First-principles data

1. O vacancy near the interface of SiO2 on Si-strained Si0.75Ge0.25(001), 0.9 Å into the Si0.75Ge0.25 from interface 1, total charge 0, reaction: Si-Si + H2O → Si-OH + H-Si: r2SCAN+rVV10 + transition-state theory with a kT/h prefactor (remark: one path at one site in one model; not checked against measurements) log10 of the zero-point-corrected forward rate per second (at 125 °C) 2.5, log10 of the zero-point-corrected forward rate per second (at 400 °C) 7.0, log10 of the zero-point-corrected reverse rate per second (at 125 °C) -7.1, log10 of the zero-point-corrected reverse rate per second (at 400 °C) 1.3
2. dangling bond of Si3≡C• type near the SiO2 interface with both polar faces of 4H-SiC (model 4), 0.8 Å into the 4H-SiC from interface 2, the C face, (000-1), of 4H-SiC against SiO2, total charge 0, reaction: C• + H2 → C-H + H: r2SCAN+rVV10 + transition-state theory with a kT/h prefactor (remark: one path at one site in one model; the same calculation in HSE06 missed its lab check) log10 of the zero-point-corrected forward rate per second (at 125 °C) 6.8, log10 of the zero-point-corrected forward rate per second (at 400 °C) 9.5, log10 of the zero-point-corrected reverse rate per second (at 125 °C) 6.8, log10 of the zero-point-corrected reverse rate per second (at 400 °C) 9.5
3. an O vacancy near the interface of amorphous SiO2 on amorphous InGaZnO4, 0.1 Å into the amorphous SiO2 from interface 2, total charge 0, reaction: the O vacancy + H2 → 2 H on its cations: RPBE + transition-state theory with a kT/h prefactor (remark: one path at one site in one model; not checked against measurements) log10 of the zero-point-corrected forward rate per second (at 125 °C) -2.2, log10 of the zero-point-corrected forward rate per second (at 400 °C) 4.2, log10 of the zero-point-corrected reverse rate per second (at 125 °C) -11.6, log10 of the zero-point-corrected reverse rate per second (at 400 °C) -1.3
4. Si_2O≡Si dangling bond near the interface in Si(001)/SiO2/HfO2, 0.6 Å into the Si from interface 1, the upper (001) face of Si against SiO2, total charge 0, reaction: Si-H → bare Si + H on a nearby anion: HISS + transition-state theory with a kT/h prefactor (remark: one path at one site in one model; the same calculation in HSE06 missed its lab check) log10 of the zero-point-corrected forward rate per second (at 125 °C) -32.5, log10 of the zero-point-corrected forward rate per second (at 400 °C) -13.7
5. Si dangling bond back-bonded to three N atoms near the interface of Si3N4 on the polar faces of GaN, 1.0 Å into the amorphous Si3N4 from interface 2, the N face, (000-1), of GaN against Si3N4, total charge 0, reaction: Si-H + H′2 → Si-H′ + HH′: r2SCAN + transition-state theory with a kT/h prefactor (remark: one path at one site in one model; not checked against measurements) log10 of the zero-point-corrected forward rate per second (at 125 °C) -8.5, log10 of the zero-point-corrected forward rate per second (at 400 °C) 0.5, log10 of the zero-point-corrected reverse rate per second (at 125 °C) -17.9, log10 of the zero-point-corrected reverse rate per second (at 400 °C) -5.1
6. a Ge dangling bond (backed by two Si and one Ge) near the interface of SiO2 on relaxed Si0.25Ge0.75(001), 1.4 Å into the Si0.25Ge0.75 from interface 1, total charge 0, reaction: Ge• + H2 → Ge-H + H: r2SCAN + transition-state theory with a kT/h prefactor (remark: one path at one site in one model; the released atom ends up bonded, not free; the same calculation in HSE06 missed its lab check) log10 of the zero-point-corrected forward rate per second (at 125 °C) -2.3, log10 of the zero-point-corrected forward rate per second (at 400 °C) 4.1, log10 of the zero-point-corrected reverse rate per second (at 125 °C) 1.0, log10 of the zero-point-corrected reverse rate per second (at 400 °C) 6.1
7. Si dangling bond back-bonded to three Si atoms near the Si2N2O/Si(001) interface, 1.0 Å into the Si from interface 2, total charge 0, reaction: Si-H → bare Si + H on a nearby anion: r2SCAN + transition-state theory with a kT/h prefactor (remark: one path at one site in one model; the same calculation in HSE06 missed its lab check) log10 of the zero-point-corrected forward rate per second (at 125 °C) -21.6, log10 of the zero-point-corrected forward rate per second (at 400 °C) -7.3, log10 of the zero-point-corrected reverse rate per second (at 125 °C) -3.1, log10 of the zero-point-corrected reverse rate per second (at 400 °C) 3.7
8. near-interfacial V_O in an amorphous Al2O3/InGaZnO4 bilayer, both layers amorphous, 0.6 Å into the amorphous Al2O3 from interface 1, total charge +1, reaction: H in the O vacancy → the vacancy + H on a nearby anion: HISS + transition-state theory with a kT/h prefactor (remark: one path at one site in one model; may include a change elsewhere in the stack; not checked against measurements) log10 of the zero-point-corrected forward rate per second (at 125 °C) -6.3, log10 of the zero-point-corrected forward rate per second (at 400 °C) 1.8
9. O-vacancy defect near the interface between SiO2 and Si(001), 5.9 Å into the amorphous SiO2 from interface 1, total charge 0, reaction: Si-Si + HF → Si-F + H-Si: r2SCAN+rVV10 + transition-state theory with a kT/h prefactor (remark: one path at one site in one model; not checked against measurements) log10 of the zero-point-corrected forward rate per second (at 125 °C) 6.3, log10 of the zero-point-corrected forward rate per second (at 400 °C) 9.3, log10 of the zero-point-corrected reverse rate per second (at 125 °C) -18.6, log10 of the zero-point-corrected reverse rate per second (at 400 °C) -5.5
10. defect-free O site near the all-amorphous interface of HfO2 on InGaZnO4, 1.8 Å into the amorphous HfO2 from interface 2, total charge +1, reaction: O-H → H on another O, sought towards the channel's middle: r2SCAN + transition-state theory with a kT/h prefactor (remark: one path at one site in one model; not checked against measurements) log10 of the zero-point-corrected forward rate per second (at 125 °C) 3.8, log10 of the zero-point-corrected forward rate per second (at 400 °C) 7.7
11. V_O near the interface of HfO2/SiO2 on Si0.75Ge0.25(001) pseudomorphically strained to Si, 0.7 Å into the amorphous SiO2 from interface 1, the upper (001) face of Si0.75Ge0.25 against SiO2, total charge 0, reaction: Si-Si + H2 → Si-H + H-Si: HSE06 + transition-state theory with a kT/h prefactor (remark: one path at one site in one model; the reactants have a lower arrangement; not checked against measurements) log10 of the zero-point-corrected forward rate per second (at 125 °C) -1.4, log10 of the zero-point-corrected forward rate per second (at 400 °C) 4.7
12. near-interfacial V_O in an amorphous Al2O3/InGa3Zn2O8 bilayer, both layers amorphous, 1.7 Å into the amorphous InGa3Zn2O8 from interface 2, total charge 0, reaction: the O vacancy + H2 → 2 H on its cations: HSE06 + transition-state theory with a kT/h prefactor (remark: one path at one site in one model; an end point may not be fully relaxed; not checked against measurements) log10 of the zero-point-corrected forward rate per second (at 125 °C) -0.8, log10 of the zero-point-corrected forward rate per second (at 400 °C) 5.1, log10 of the zero-point-corrected reverse rate per second (at 125 °C) -2.3, log10 of the zero-point-corrected reverse rate per second (at 400 °C) 4.2
13. O3≡Ge• dangling bond near the GeO2/Ge(001) interface, 3.7 Å into the amorphous GeO2 from interface 2, total charge 0, reaction: Ge• + H2 → Ge-H + H: r2SCAN + transition-state theory with a kT/h prefactor (remark: one path at one site in one model; not checked against measurements) log10 of the zero-point-corrected forward rate per second (at 125 °C) -1.2, log10 of the zero-point-corrected forward rate per second (at 400 °C) 4.8
14. defect-free O site near the all-amorphous interface of Al2O3 on InGaZn4O7, 0.4 Å into the amorphous Al2O3 from interface 2, total charge +1, reaction: O-H → H on another O, sought towards the channel's middle: HISS + transition-state theory with a kT/h prefactor (remark: one path at one site in one model; not checked against measurements) log10 of the zero-point-corrected forward rate per second (at 125 °C) 10.2, log10 of the zero-point-corrected forward rate per second (at 400 °C) 11.6, log10 of the zero-point-corrected reverse rate per second (at 125 °C) 5.6, log10 of the zero-point-corrected reverse rate per second (at 400 °C) 8.8
15. regular As-As bond near the Al2O3/As-terminated In0.5Ga0.5As(001) interface, 1.2 Å into the In0.5Ga0.5As from interface 1, the upper As-terminated (001) face of In0.5Ga0.5As against Al2O3, total charge +1, reaction: among the atoms of As-H-As, a step that breaks As-As and As-H and forms As-As, O-H and Al-O: HISS + transition-state theory with a kT/h prefactor (remark: one path at one site in one model; a more direct path may be much lower; more than one step, with one saddle converged; not checked against measurements) log10 of the zero-point-corrected forward rate per second (at 125 °C) -20.7, log10 of the zero-point-corrected forward rate per second (at 400 °C) -6.8
16. threefold-coordinated N with a dangling bond (bonded to two Al and one Ga) near Si3N4/Al0.25Ga0.75N interfaces on polar Al0.25Ga0.75N faces, 0.8 Å into the Al0.25Ga0.75N from interface 2, the N face, (000-1), of Al0.25Ga0.75N against Si3N4, total charge 0, reaction: N-H + H′2 → N-H′ + HH′: HSE06 + transition-state theory with a kT/h prefactor (remark: one path at one site in one model; an end point may not be fully relaxed; more than one step, with one saddle converged; not checked against measurements) log10 of the zero-point-corrected forward rate per second (at 125 °C) 3.1, log10 of the zero-point-corrected forward rate per second (at 400 °C) 7.3
17. O vacancy near the a-Al2O3/c-In2O3(001) (bixbyite) interface, 5.1 Å into the amorphous Al2O3 from interface 2, total charge +1, reaction: H in the O vacancy → the vacancy + H on a nearby anion: HISS + transition-state theory with a kT/h prefactor (remark: one path at one site in one model; not checked against measurements) log10 of the zero-point-corrected forward rate per second (at 125 °C) -21.7, log10 of the zero-point-corrected forward rate per second (at 400 °C) -7.3
18. O-vacancy defect near the interface between Si4O5N2 and Si(001), 1.9 Å into the amorphous Si4O5N2 from interface 1, total charge 0, reaction: among the atoms of Si-Si + H2O, a step that breaks Si-Si and O-H and forms Si-H and Si-H: HISS + transition-state theory with a kT/h prefactor (remark: one path at one site in one model; a more direct path may be much lower; not checked against measurements) log10 of the zero-point-corrected forward rate per second (at 125 °C) 1.0, log10 of the zero-point-corrected forward rate per second (at 400 °C) 6.1, log10 of the zero-point-corrected reverse rate per second (at 125 °C) 3.0, log10 of the zero-point-corrected reverse rate per second (at 400 °C) 7.3
19. vacant O site near the interface of (001)-oriented monoclinic HfO2 on amorphous SiO2, 2.5 Å into the monoclinic HfO2 from interface 1, total charge +2, reaction: H in the O vacancy + H on a nearby anion → the vacancy + H2: r2SCAN + transition-state theory with a kT/h prefactor (remark: one path at one site in one model; not checked against measurements) log10 of the zero-point-corrected forward rate per second (at 125 °C) 1.0, log10 of the zero-point-corrected forward rate per second (at 400 °C) 6.1, log10 of the zero-point-corrected reverse rate per second (at 125 °C) 5.7, log10 of the zero-point-corrected reverse rate per second (at 400 °C) 8.9
20. a regular Ga-O bond near the interface of Al2O3 on Ga-terminated GaAs(001), 0.6 Å into the amorphous Al2O3 from interface 1, the upper cation-terminated (001) face of GaAs against Al2O3, total charge 0, reaction: Ga-O + H2 → Ga-H + H-O: RPBE + transition-state theory with a kT/h prefactor (remark: one path at one site in one model; not checked against measurements) log10 of the zero-point-corrected forward rate per second (at 125 °C) 0.7, log10 of the zero-point-corrected forward rate per second (at 400 °C) 5.9, log10 of the zero-point-corrected reverse rate per second (at 125 °C) 10.0, log10 of the zero-point-corrected reverse rate per second (at 400 °C) 11.4
21. Ga3≡N• dangling bond near the SiO2/GaN(1-100) interface, 0.7 Å into the GaN from interface 2, total charge 0, reaction: N• + H2 → N-H + H: RPBE + transition-state theory with a kT/h prefactor (remark: one path at one site in one model; not checked against measurements) log10 of the zero-point-corrected forward rate per second (at 125 °C) 9.1, log10 of the zero-point-corrected forward rate per second (at 400 °C) 10.9, log10 of the zero-point-corrected reverse rate per second (at 125 °C) 6.8, log10 of the zero-point-corrected reverse rate per second (at 400 °C) 9.5
22. near-interfacial V_O in an amorphous HfO2/InGaZn4O7 bilayer, both layers amorphous, 2.9 Å into the amorphous InGaZn4O7 from interface 2, total charge +1, reaction: H in the O vacancy → the vacancy + H on a nearby anion: HISS + transition-state theory with a kT/h prefactor (remark: one path at one site in one model; an end point may not be fully relaxed; may include a change elsewhere in the stack; more than one step, with one saddle converged; not checked against measurements) log10 of the zero-point-corrected forward rate per second (at 125 °C) -2.7, log10 of the zero-point-corrected forward rate per second (at 400 °C) 3.9, log10 of the zero-point-corrected reverse rate per second (at 125 °C) 5.1, log10 of the zero-point-corrected reverse rate per second (at 400 °C) 8.5
23. host Zn-O bond close to the interface of an amorphous HfO2 film on amorphous In3GaZn2O8, 0.9 Å into the amorphous HfO2 from interface 1, total charge 0, reaction: among the atoms of Zn-O + HF, a step that breaks O-H and Hf-O and forms Zn-O, O-Hf and O-H: r2SCAN + transition-state theory with a kT/h prefactor (remark: one path at one site in one model; a more direct path may be much lower; more than one step, with one saddle converged; not checked against measurements) log10 of the zero-point-corrected forward rate per second (at 125 °C) -1.0, log10 of the zero-point-corrected forward rate per second (at 400 °C) 4.9, log10 of the zero-point-corrected reverse rate per second (at 125 °C) -7.9, log10 of the zero-point-corrected reverse rate per second (at 400 °C) 0.9
24. near-interfacial V_O in an amorphous Al2O3/In3GaZn2O8 bilayer, both layers amorphous, 1.7 Å into the amorphous In3GaZn2O8 from interface 2, total charge +1, reaction: H in the O vacancy → the vacancy + H on a nearby anion: r2SCAN + transition-state theory with a kT/h prefactor (remark: one path at one site in one model; not checked against measurements) log10 of the zero-point-corrected forward rate per second (at 125 °C) -5.5, log10 of the zero-point-corrected forward rate per second (at 400 °C) 2.2, log10 of the zero-point-corrected reverse rate per second (at 125 °C) -4.9, log10 of the zero-point-corrected reverse rate per second (at 400 °C) 2.6
25. near-interfacial V_O in an amorphous HfO2/Al2O3 bilayer, both layers amorphous, 0.1 Å into the amorphous Al2O3 from interface 1, total charge 0, reaction: the O vacancy + H2 → 2 H on its cations: HSE06 + transition-state theory with a kT/h prefactor (remark: one path at one site in one model; more than one step, with one saddle converged; a lower spin state wasn't relaxed; not checked against measurements) log10 of the zero-point-corrected forward rate per second (at 125 °C) 0.6, log10 of the zero-point-corrected forward rate per second (at 400 °C) 5.8, log10 of the zero-point-corrected reverse rate per second (at 125 °C) -14.4, log10 of the zero-point-corrected reverse rate per second (at 400 °C) -3.0
26. trivalent Si center back-bonded to two Si atoms and one O atom near the Si(001)/Al2O3 interface, 0.6 Å into the Si from interface 1, the upper (001) face of Si against Al2O3, total charge +1, reaction: Si-H + H on an anion → bare Si + H2: r2SCAN + transition-state theory with a kT/h prefactor (remark: one path at one site in one model; the same calculation in HSE06 missed its lab check) log10 of the zero-point-corrected forward rate per second (at 125 °C) 1.0, log10 of the zero-point-corrected forward rate per second (at 400 °C) 6.1